Computed values

[r²SCAN+U+rVV10 shifted to the HSE06 gap] orthorhombic Ti2I3Br (Pmn21): calculated onset–gap separation (E_onset − E_gap) = 0.17 eV, direct optical absorption onset E_onset at 10 μm⁻¹ = 3.67 eV, 589 nm absorption coefficient due to k-conserving transitions = 0.00 per μm, ideal PCE at 0.5 μm absorber thickness (direct transitions only) = 7.5 %
[r²SCAN+rVV10 shifted to the HSE06 gap] tetragonal Bi2ZnTiO6 (P4mm): calculated onset–gap separation (E_onset − E_gap) = 1.47 eV, direct optical absorption onset E_onset at 10 μm⁻¹ = 4.38 eV, 589 nm absorption coefficient due to k-conserving transitions = 0.00 per μm, ideal PCE at 0.5 μm absorber thickness (direct transitions only) = 0.5 %
[r²SCAN shifted to the HSE06 gap] PuMnBe2H8 (P-31m): calculated onset–gap separation (E_onset − E_gap) = 0.42 eV, direct optical absorption onset E_onset at 10 μm⁻¹ = 2.97 eV, 589 nm absorption coefficient due to k-conserving transitions = 0.00 per μm, ideal PCE at 0.5 μm absorber thickness (direct transitions only) = 4.6 %
[r²SCAN+U shifted to the HSE06 gap] monoclinic Co3(PO4)4 (P21/c): calculated onset–gap separation (E_onset − E_gap) = 0.31 eV, direct optical absorption onset E_onset at 10 μm⁻¹ = 1.10 eV, 589 nm absorption coefficient due to k-conserving transitions = 14 per μm, ideal PCE at 0.5 μm absorber thickness (direct transitions only) = 15.4 %
[r²SCAN+rVV10 shifted to the HSE06 gap] rhombohedral Mn3PS8 (R-3m): calculated onset–gap separation (E_onset − E_gap) = 0.11 eV, direct optical absorption onset E_onset at 10 μm⁻¹ = 0.72 eV, 589 nm absorption coefficient due to k-conserving transitions = 31 per μm, ideal PCE at 0.5 μm absorber thickness (direct transitions only) = 5.1 %
[r²SCAN+rVV10 shifted to the HSE06 gap] monoclinic YAgMgTe3 (P21/m): calculated onset–gap separation (E_onset − E_gap) = 0.14 eV, direct optical absorption onset E_onset at 10 μm⁻¹ = 2.24 eV, 589 nm absorption coefficient due to k-conserving transitions = 5.5 per μm, ideal PCE at 0.5 μm absorber thickness (direct transitions only) = 24.4 %
[r²SCAN+rVV10 shifted to the HSE06 gap] monoclinic TlBr3 (C2/m): calculated onset–gap separation (E_onset − E_gap) = 0.16 eV, direct optical absorption onset E_onset at 10 μm⁻¹ = 2.92 eV, 589 nm absorption coefficient due to k-conserving transitions = 0.00 per μm, ideal PCE at 0.5 μm absorber thickness (direct transitions only) = 11.5 %
[r²SCAN+rVV10 shifted to the HSE06 gap] orthorhombic BaSn3S4 (Cmcm): calculated onset–gap separation (E_onset − E_gap) = 0.59 eV, direct optical absorption onset E_onset at 10 μm⁻¹ = 1.99 eV, 589 nm absorption coefficient due to k-conserving transitions = 11 per μm, ideal PCE at 0.5 μm absorber thickness (direct transitions only) = 10.9 %
[r²SCAN+rVV10 shifted to the HSE06 gap] monoclinic C10H10N2O6 (P21/c): calculated onset–gap separation (E_onset − E_gap) = 0.18 eV, direct optical absorption onset E_onset at 10 μm⁻¹ = 3.62 eV, 589 nm absorption coefficient due to k-conserving transitions = 0.00 per μm, ideal PCE at 0.5 μm absorber thickness (direct transitions only) = 8.2 %
[r²SCAN+rVV10 shifted to the HSE06 gap] rhombohedral TeSe2O6 (R3): calculated onset–gap separation (E_onset − E_gap) = 0.02 eV, direct optical absorption onset E_onset at 10 μm⁻¹ = 2.93 eV, 589 nm absorption coefficient due to k-conserving transitions = 0.00 per μm, ideal PCE at 0.5 μm absorber thickness (direct transitions only) = 16.4 %
[r²SCAN shifted to the HSE06 gap] trigonal BaPuTiO6 (P-31c): calculated onset–gap separation (E_onset − E_gap) = 0.04 eV, direct optical absorption onset E_onset at 10 μm⁻¹ = 3.12 eV, 589 nm absorption coefficient due to k-conserving transitions = 0.00 per μm, ideal PCE at 0.5 μm absorber thickness (direct transitions only) = 8.5 %
[r²SCAN shifted to the HSE06 gap] monoclinic Re4Si7 (Cm): calculated onset–gap separation (E_onset − E_gap) = 0.47 eV, direct optical absorption onset E_onset at 10 μm⁻¹ = 2.07 eV, 589 nm absorption coefficient due to k-conserving transitions = 11 per μm, ideal PCE at 0.5 μm absorber thickness (direct transitions only) = 11.2 %
[r²SCAN+rVV10 shifted to the HSE06 gap] monoclinic Rb2DyBiSe4 (P2/m) (remark: 4f levels left out): calculated onset–gap separation (E_onset − E_gap) = 0.30 eV, direct optical absorption onset E_onset at 10 μm⁻¹ = 3.19 eV, 589 nm absorption coefficient due to k-conserving transitions = 0.00 per μm, ideal PCE at 0.5 μm absorber thickness (direct transitions only) = 8.0 %
[r²SCAN+rVV10 shifted to the HSE06 gap] Ba2MgAl2Sb4 (C2/m): calculated onset–gap separation (E_onset − E_gap) = 0.72 eV, direct optical absorption onset E_onset at 10 μm⁻¹ = 1.68 eV, 589 nm absorption coefficient due to k-conserving transitions = 20 per μm, ideal PCE at 0.5 μm absorber thickness (direct transitions only) = 2.1 %
[r²SCAN+rVV10 shifted to the HSE06 gap] rhombohedral Cs3Sc3PaSe8 (R-3m): calculated onset–gap separation (E_onset − E_gap) = 0.22 eV, direct optical absorption onset E_onset at 10 μm⁻¹ = 3.98 eV, 589 nm absorption coefficient due to k-conserving transitions = 2.8 per μm, ideal PCE at 0.5 μm absorber thickness (direct transitions only) = 18.0 %
[r²SCAN shifted to the HSE06 gap] orthorhombic LiCuPa2S5 (Cmc21): calculated onset–gap separation (E_onset − E_gap) = 0.05 eV, direct optical absorption onset E_onset at 10 μm⁻¹ = 1.01 eV, 589 nm absorption coefficient due to k-conserving transitions = 24 per μm, ideal PCE at 0.5 μm absorber thickness (direct transitions only) = 20.5 %
[r²SCAN+rVV10 shifted to the HSE06 gap] tetragonal Ba3HfS5 (I4/mcm): calculated onset–gap separation (E_onset − E_gap) = 0.63 eV, direct optical absorption onset E_onset at 10 μm⁻¹ = 3.58 eV, 589 nm absorption coefficient due to k-conserving transitions = 0.00 per μm, ideal PCE at 0.5 μm absorber thickness (direct transitions only) = 4.3 %
[r²SCAN+rVV10 shifted to the HSE06 gap] monoclinic MgSb2Se4 (C2/m): calculated onset–gap separation (E_onset − E_gap) = 0.38 eV, direct optical absorption onset E_onset at 10 μm⁻¹ = 1.77 eV, 589 nm absorption coefficient due to k-conserving transitions = 17 per μm, ideal PCE at 0.5 μm absorber thickness (direct transitions only) = 22.7 %
[r²SCAN+rVV10 shifted to the HSE06 gap] tetragonal BaMn2Bi2 (I4/mmm): calculated onset–gap separation (E_onset − E_gap) = 0.36 eV, direct optical absorption onset E_onset at 10 μm⁻¹ = 1.44 eV, 589 nm absorption coefficient due to k-conserving transitions = 29 per μm, ideal PCE at 0.5 μm absorber thickness (direct transitions only) = 17.3 %
[r²SCAN+rVV10 shifted to the HSE06 gap] orthorhombic Ba2LaInSe5 (Cmc21): calculated onset–gap separation (E_onset − E_gap) = 0.14 eV, direct optical absorption onset E_onset at 10 μm⁻¹ = 3.45 eV, 589 nm absorption coefficient due to k-conserving transitions = 1.5 per μm, ideal PCE at 0.5 μm absorber thickness (direct transitions only) = 20.4 %
[r²SCAN+rVV10 shifted to the HSE06 gap] triclinic C17H12F4O (P-1): calculated onset–gap separation (E_onset − E_gap) = 0.05 eV, direct optical absorption onset E_onset at 10 μm⁻¹ = 3.52 eV, 589 nm absorption coefficient due to k-conserving transitions = 0.00 per μm, ideal PCE at 0.5 μm absorber thickness (direct transitions only) = 1.2 %
[r²SCAN+rVV10 shifted to the HSE06 gap] monoclinic Hg2SIBr (C2/m): calculated onset–gap separation (E_onset − E_gap) = 0.24 eV, direct optical absorption onset E_onset at 10 μm⁻¹ = 2.94 eV, 589 nm absorption coefficient due to k-conserving transitions = 0.00 per μm, ideal PCE at 0.5 μm absorber thickness (direct transitions only) = 15.3 %
[r²SCAN+U shifted to the HSE06 gap] triclinic MgFe2NbO6 (P1): calculated onset–gap separation (E_onset − E_gap) = 0.91 eV, direct optical absorption onset E_onset at 10 μm⁻¹ = 3.13 eV, 589 nm absorption coefficient due to k-conserving transitions = 0.00 per μm, ideal PCE at 0.5 μm absorber thickness (direct transitions only) = 3.8 %
[r²SCAN+rVV10 shifted to the HSE06 gap] trigonal HgGeSe (P3m1): calculated onset–gap separation (E_onset − E_gap) = 1.22 eV, direct optical absorption onset E_onset at 10 μm⁻¹ = 1.90 eV, 589 nm absorption coefficient due to k-conserving transitions = 24 per μm, ideal PCE at 0.5 μm absorber thickness (direct transitions only) = 2.1 %